First-principles data

rearranged OH-terminated amorphous Al2O3 with 0.9 OH/nm² replaced by Br, 1.11 nm² cell by r²SCAN+rVV10 (remark: a rebuilt layer, which a real surface needn't reach; one patch of a glass that a learned potential made) → ΔV_vac relative to the unmodified surface, referenced to the bulk-like potential in the slab interior 0.71 eV